Task: estimate the rev-vdW-DF2 result for the reaction Ru(chd)(CO)3* → Ru(chd)(CO)2* + CO* on Ru(10-15) precovered with 5.9 CO per nm² (1.69 nm² cell, chd: 1,3-cyclohexadiene) (remark: this method missed its lab check on clean surfaces' barriers; any barrier to entering the layer is left out).
Answer: energy of the transition state relative to the gas-phase reactant -3.77 eV

Q: What does HSE06-D3//r2SCAN+rVV10 give for SiH$_{2}$Cl$_{2}$ on InP(100)(2×2) terminated by P dimers carrying one H per dimer (coverage 0.72 per nm², reacted: split into SiH2Cl (on P) and Cl (on In), 1 Si-Cl bond opened) (remark: not checked against measurements; other products may be lower)?
A: The reactive adsorption energy from the gas (negative if exothermic) is -0.84 eV.

Task: estimate the r2SCAN-D4/SMD//B3LYP-D4 with 12 explicit outer waters result for the reaction [Zr(OH)$_{4}$(H$_{2}$O)$_{2}$] + C$_{7}$H$_{5}$NO$_{4}$ ⇌ [Zr(C$_{7}$H$_{3}$NO$_{4}$)(OH)$_{2}$(H$_{2}$O)$_{2}$] + 2 H$_{2}$O in aqueous solution (ligand, in any protonation state: dipicolinate) (remark: not checked against measurements, and ωB97M-V/SMD's mean absolute error on binding constants is 2.5 log units).
Answer: log10 of the equilibrium constant at 25 °C 16.7

Task: estimate the r2SCAN+rVV10 on rescaled r2SCAN geometries result for interstitial phosphorus in cubic RhAl (space group Pm-3m) (most stable site, P next to 2 Al and 4 Rh, P taken from PH3 with release of H2) (remark: not checked against measurements; the small cell strains the interstitial, raising its energy).
Answer: solution energy (without zero-point energy) 5.82 eV and solution energy (with zero-point energy from r2SCAN) 5.66 eV

Q: What does r2SCAN+rVV10//rev-vdW-DF2 give for CH$_{3}$NC(CH$_{3}$)NCH$_{2}$ adsorbed on the Al-terminated Ni$_{2}$Al$_{3}$(10-11) surface (remark: the same calculation in rev-vdW-DF2 missed its lab check)?
A: The adsorption energy (negative if bound) is -4.34 eV and the formation energy (against CH4(g), NH3(g) and H2(g)) is 2.57 eV.

Task: estimate the r2SCAN+rVV10 on rev-vdW-DF2 geometries result for an ordered monolayer of the silanetriol C8H20O3Si (O-H* + R-Si(OH)3 → O-Si(OH)2R* + H2O, R = octyl) on hydroxylated α-phase Al$_{2}$O$_{3}$ (1-102) bearing 4.1/nm² terminal OH and 4.1/nm² bridging OH (4.11 molecules per nm², 1 per cell) (remark: not checked against measurements; the silanes aren't cross-linked; protons moved, so the layer isn't quite the equation's product).
Answer: reaction energy per molecule (from the uncoated surface and the gas, negative if favourable) -2.57 eV

Q: What does HSE06 on r2SCAN geometries give for an O atom (bonded to 1 Ga and 2 Zn at 1.86 to 1.89 Å) in amorphous In-Ga-Zn-O (In:Ga:Zn = 1:3:6) (defect-free, quenched sample 8) (remark: such values missed their lab check; a learned potential made the glass)?
A: The quadrupole coupling C_Q of ¹⁷O is 5.01 MHz.

Q: What does BEEF-vdW on rev-vdW-DF2 geometries give for an ordered monolayer of the silanetriol C10H7F17O3Si (O-H* + R-Si(OH)3 → O-Si(OH)2R* + H2O, R = 1H,1H,2H,2H-perfluorodecyl) on hydroxylated rutile SnO2(110), with 4.7 terminal OH and 4.7 bridging OH per nm² (remark: this kind of calculation missed its lab check; sensitive to the slab's thickness; the silanes aren't cross-linked)?
A: The packing density with the lowest energy per molecule (out of 2.33 and 3.11) is 3.11 molecules/nm².